First-principles data

Compound & Space group & Case & Method & Ionisation energy I at the semilocal level [eV] & Electron affinity (semilocal DFT) [eV] \\
\hline
TiTa$_{2}$O$_{7}$(0 0 1) slab & I-4m2, no. 119 & - & r²SCAN+rVV10 & 6.91 & 4.80 \\
Cd2Ga2S5 & C2 & (101) surface & r²SCAN+rVV10 & 6.68 & 4.33 \\
wurtsalt ZnZrN$_{2}$(11-20) slab & P3m1, no. 156 & atoms: as cut & r²SCAN+rVV10 & 4.69 & 2.22 \\
2H-CuGaO$_{2}$(10-10) slab & - & - & r²SCAN+rVV10 & 5.30 & 3.96 \\
PbF$_{4}$(1 0 1) slab & I4$_{1}$/amd, no. 141 & - & r²SCAN+rVV10 & 10.82 & 8.79 \\
SrHg2F6 & Immm & (010) surface & r2SCAN & 7.60 & 5.08 \\
TlAlF$_{6}$(01-12) slab & R-3, no. 148 & - & r²SCAN+rVV10 & 10.75 & 6.81 \\
GaAlSe2 & R3m & (11-20) surface & r²SCAN+rVV10 & 4.95 & 3.57 \\
ZnCl$_{2}$(0001) slab & R-3m, no. 166 & - & r²SCAN+rVV10 & 8.08 & 3.25 \\
BiLi$_2$Rb & #59 & (001) facet & r²SCAN+rVV10 & 2.24 & 1.38 \\
monoclinic SrCrO$_{4}$(0 1 0) slab & - & - & r²SCAN+rVV10 & 7.56 & 4.45 \\
InGaTeO$_{6}$(0001) slab & P312, no. 149 & atoms: as cut & r²SCAN+rVV10 & 6.44 & 4.18 \\
PbSi$_{2}$O$_{6}$(1 1 0) slab & C2/c, no. 15 & - & r²SCAN+rVV10 & 7.73 & 5.67 \\
Te5O12F6 & P-3 & (0001) surface & r²SCAN+rVV10 & 9.85 & 7.47 \\
LiAuF$_{6}$(01-12) slab & R-3, no. 148 & - & r²SCAN+rVV10 & 9.99 & 7.37 \\
defect chalcopyrite ZnGa2Se4 & I-4 & (100) surface & r²SCAN+rVV10 & 6.64 & 4.58 \\
β-ZrNBr(0001) slab & - & - & r²SCAN+rVV10 & 6.42 & 4.68 \\
Li2PbZnO4 & I-4 & (100) surface & r²SCAN+rVV10 & 7.64 & 6.35 \\